r2SCAN+rVV10 gives an unsupported (001) nanosheet comprising 6 cationic layers of m-ZrO2 (P21/c) (added O coverage of 1 per 27 Å² on each face, bound as peroxide) (remark: not checked against measurements; rough) an energy of a triplet state above the singlet of 4.0 eV.